Simulation summary

RbAu3S2 (C2/m); DFT-PBE; average distance from the Rb site to its 9 nearest neighbors 3.637 Å